Calculated properties

Cs2Au2Cl5 in Cmmm | r2SCAN, from the Fermi surface | direction-averaged plasma frequency: 2.07 eV
LiScAl2 in Fm-3m, cubic | r2SCAN meta-GGA | V/N: 17.8 A^3/atom
sodium scandium tetrafluoride in P4/nbm, tetragonal | r2SCAN meta-GGA | formation energy from the elements: -3.82 eV/atom
Ce2N2S in P-3m1, trigonal | r2SCAN meta-GGA | crystal density: 6.35 g/cm^3 | E_coh: 6.06 eV/atom
La2PI2 in P-3m1, trigonal | DFT (PBEsol) | ρ(300 K): 41.6 μΩ cm
In2Al2Si3O10 in Fdd2, orthorhombic, gap: G0W0 | the Bethe-Salpeter equation (on r2SCAN's bands) | BSE-calculated electron–hole binding energy of the lowest-lying spin-singlet exciton: 1.255 eV | energy offset ΔE of the lowest optically bright exciton from the lowest singlet state: 0.000 meV | splitting between the lowest singlet and the first non-dark singlet: 0.000 meV | total oscillator strength f_tot of the first bright exciton: 2.99 per nm³ | polarization-maximized oscillator strength of the lowest bright excitonic transition: 9.0 per nm³ | ΔEST: 1145.7 meV
LiFe3PdP12 in R-3, rhombohedral | r2SCAN meta-GGA | formation energy from the elements: -0.41 eV/atom
CaScReH6 in F-43m | HSE06 hybrid DFT | computed smallest direct band-gap energy Eg,dir: 2.76 eV
KHoTi2O6 in C2/m, monoclinic | r2SCAN meta-GGA | crystal density: 5.76 g/cm^3 | E_hull (compound itself excluded from the hull): 20 meV atom⁻¹
KTlC4 in Immm, orthorhombic | r2SCAN+rVV10, from the optical spectrum | Drude plasma energy ħω_p: 4.79 eV
LiIrPtAl in F-43m, cubic | DFT (PBEsol) | phonon-limited resistivity along the most conductive direction at 300 K, including spin-orbit coupling: 2.94 μΩ cm | anisotropy of the resistivity tensor (largest/smallest eigenvalue) with spin-orbit effects: 1 | Ziman electron-phonon resistivity at 77 K with SOC: 0.47 μΩ cm | relative temperature coefficient of the electron-phonon resistivity, d(ln ρ)/dT, at 300 K with spin-orbit coupling (SOC): 0.38 % per K | Drude scattering time τ at 300 K (with SOC): 35.7 fs | plasma frequency (PBEsol+SOC): 6.83 eV
Hf3Au2BeAl3 in P-62m, hexagonal | r2SCAN meta-GGA | net magnetic moment μ: 0.00 μB/atom
KSmCu2As2 in P63/mmc, hexagonal | r2SCAN meta-GGA | V/N: 22.3 A^3/atom
BiPoI in P-3m1, trigonal | HSE06 with spin-orbit coupling | HSE06+SOC band gap: 0.00 eV | E_inv (HSE06, negative for inverted bands): -0.25 eV | topological bandgap Eg,topo (HSE06): 0.00 eV
NaTaTe2 in P63/mmc, hexagonal | r2SCAN+rVV10 with independent particles and G0W0's gap, where absorption reaches 1 per μm (remark: by direct transitions alone, 0.35 eV above the indirect gap) | photon energy at α = 1 × 10⁴ cm⁻¹: 1.13 eV
Tl4BaV2O8 in P42/mnm, tetragonal | r2SCAN meta-GGA | pressure derivative of the average refractive index (dn/dP): 28.84 10⁻³ per GPa | largest stress-optical coefficient: 40.98 per TPa | maximum acousto-optical figure of merit n⁶p²/(ρv³) for longitudinal sound waves: 86.43 10⁻¹⁵ s³/kg | max. Brillouin FOM (n⁷p²/ρv): 899.8 10⁻⁹ m² s/kg
Cs3Sn2Br9 in P3m1, trigonal | r2SCAN meta-GGA | crystal density: 4.24 g/cm^3 | E_hull (compound itself excluded from the hull): 6 meV atom⁻¹ | E_coh: 2.88 eV/atom
Zr2N in P42/mnm, tetragonal | r2SCAN meta-GGA | electron-phonon resistivity at 300 K along the direction of highest conductivity: 15.67 μΩ cm
MgNiAs in F-43m, cubic | DFT (PBEsol) | resistivity of a square wire of width 8 nm at 300 K: 25.5 μΩ cm
Cs2NiP2 in Cmcm, orthorhombic | r2SCAN with independent particles and r2SCAN's gap, where absorption reaches 1 per μm (remark: by direct transitions alone, 0.43 eV above the indirect gap) | photon energy at α = 1 × 10⁴ cm⁻¹: 1.15 eV
olivine-type calcium thiosilicate | DFT (PBEsol) | formation energy from the elements: -1.58 eV/atom
KBe4As3 in P4/mmm, tetragonal | r2SCAN, of the electrons alone, at long wavelengths | optical anisotropy Δn: 0.454
radium iodide in Fm-3m, cubic | r2SCAN+rVV10 | net magnetic moment μ: 0.00 μB/atom
LaCdIn in P63mc, hexagonal | r2SCAN meta-GGA | V/N: 28.1 A^3/atom